First-principles data

| Formula | Case | Method | Remark | Result |
|---|---|---|---|---|
| oxidation of the Si-Si bond in the SiH3-SiH3 cluster (a model for silicon) by H2O2 in aqueous medium | 1 additional explicit water molecule(s), etchant 1 mol/L, single-step oxidation | PBE0-D3(BJ)/SMD//B3LYP-D4 | this method missed its lab check | ΔG‡(25 °C, largest rise from reactants or any earlier minimum) 130.7 kJ mol⁻¹; log10 of the per-bond transition state theory rate in s⁻¹ at 25 °C in 1 M etchant -10.1 |
| Bi_1 on monolayer MoSe2 | - | rev-vdW-DF2 | the same calculation in r2SCAN+rVV10 missed its lab check on metal adatoms; a closer site of lower spin may have been missed | energy of adsorption from the free atom (negative for stable adsorption) -0.408 eV |
| transition state of the gas-phase oxidative addition WCp2 + SiH2Cl2 → W(SiH2Cl)Cp2Cl | along the triplet reaction path | ωB97X-D3(BJ) | - | magnitude of ν_imag 131 cm^-1; d(W–H) of the additional bond between the reactants 2.84 Å; W-H Mayer bond order (extra bond between the reactants) 0.14; d(C–Si) of the additional bond between the reactants 2.76 Å; C-Si Mayer bond order (extra bond between the reactants) 0.15; q_Hirshfeld (first reactant fragment) 0.52 e |
| β-Si3N4(0001) with 6.0 F and 6.0 NH per nm² | etch step (*N)2(*NH)SiF + HF(g) + HF(g) → (*N)(*NH)SiF2 + *NH + HF(g) (HF breaking the Si-N back bond (to *N), with a second HF as the proton's relay), 1.50 nm² cell | HSE06-D3(BJ)//r²SCAN+rVV10 with a ωB97M-V cluster correction | r2SCAN+rVV10 missed its lab check on barriers; the saddle may be that of another motion | activation energy from the adsorbed state 0.99 eV; E(TS) − E(separated reactants) 0.38 eV; largest forward energy span between any two states of the reaction profile, including desorption 0.99 eV |
| amorphous InGaZnO4 of low density (5.24 g/cm³) | O atom (neighbours Ga at 1.83 Å (which has 4 O), In at 2.15 Å (5 O), In at 2.18 Å (5 O)), defect-free, quenched sample 5, 1 eV broadening, energy scale calibrated to ZnO's measured peak | r²SCAN with a full core hole | such values missed their lab check; a learned potential made the glass | photon energy at which the O K-edge absorption cross section first reaches 0.25 Mb 531.72 eV; spectral centroid E_c of the oxygen K-edge absorption in the range 528 to 548 eV 538.27 eV; O K-edge XANES peak energy (peak 1 of 2) 533.3 eV; O K-edge absorption peak energy (2nd of 2 peaks) 541.0 eV |
| reaction Co(cyclo[C(CHCH3)CHCHCHCH])(EtCp)* → Co(EtCp)* + cyclo[C(CHCH3)CHCHCHCH]* on Si-terminated CoSi2(111) precovered with 16.1 Si per nm² | supercell area of 1.49 nm² | rev-vdW-DF2 | this method missed its lab check on clean surfaces' barriers; DFT didn't follow the whole path | transition-state energy relative to the adsorbed reactant 1.76 eV; reverse activation barrier from the separately adsorbed products 3.06 eV |
| amorphous In-Ga-Zn-O (In:Ga:Zn = 4:1:1) | O atom (bonded to 3 In at 2.04 to 2.13 Å), quenched sample no. 7, free of defects | LAK on r²SCAN geometries | such values missed their lab check; a learned potential made the glass | ¹⁷O quadrupole coupling constant (C_Q) 4.57 MHz |
| SiO2 on (11-20)-oriented SiC (4H polytype) | C atom (bonded to 1 C at 1.53 Å and 3 Si at 1.94 to 1.99 Å; 1.7 Å from the defect's centre; 5.4 Å into the 4H-SiC from the interface) at a Si vacancy (charge +2; 5.3 Å into the 4H-SiC from the interface) in a stack | HSE06 ΔSCF | atoms' shifts narrowly missed their lab check; one small model of the interface; atoms move off their sites | C 1s core-level shift (CLS) referenced to the same atom in the defect-free cell 1.80 eV |
| amorphous oxide of In and Zn in the atomic ratio 1:2 | In atom (bonded to 5 O; to 6 O without the defect; 2.75 Å from the defect) at an O vacancy holding two H (charge 0; as two H on metals; the missing O was bonded to 2 In and 2 Zn; nearest metals In at 2.1 Å, Zn at 2.2 Å, Zn at 2.4 Å, In at 2.8 Å and Zn at 3.0 Å) | r2SCAN | such values missed their lab check, which had only other elements; a learned potential made the glass; includes a lasting rearrangement of the glass | QCC C_Q for In-115 186 MHz; electric field gradient asymmetry parameter 0.53 |
| Cl on O's site in amorphous In-Ga oxide (In:Ga = 1:2) | at an O site originally bonded to Ga at 1.88 Å, Ga at 1.94 Å, Ga at 2.03 Å, Ga at 2.07 Å, Fermi level at the conduction band minimum, against ½Cl2 and ½O2 | HSE06 | a learned potential made the glass; not checked against measurements; one site in one model; includes a lasting rearrangement of the glass | E^f (q = +1) 3.02 eV |
| corundum (Al2O3) | Y-Y pair (Y_Al–Y_Al), charge +1, spin 1/2, about C1 symmetry, nucleus: O with 2 Al at 1.87 to 1.95 Å and 2 Y at 2.13 to 2.24 Å, 2.23 Å from the atom with the most spin | DD-PBE0 on HSE06 geometries | - | ¹⁷O Fermi contact term -64.1 MHz; ¹⁷O anisotropic hfi parameter (A∥ − a)/2 -47.0 MHz; C_Q(¹⁷O) -4.57 MHz; local spin population from Voronoi analysis 0.276 electrons |
| gas-phase dissociative ionization e⁻ + Si(NMe2)3(OH) → Si(NMe2)2(OH) + NMe2⁺ (rearranged) + 2 e⁻ | - | PBE0-D3(BJ)//ωB97X-D3(BJ) | not checked against measurements | 0 K thermochemical limit for the reaction 9.92 eV |